{"formula": "triclinic CuC10N4H4S4Cl2", "sg": "P-1", "xc": "r²SCAN+rVV10", "magnitude of e²qQ/h at the Cl site [MHz]": 24.6, "highest Cl NQR frequency [MHz]": 12.7}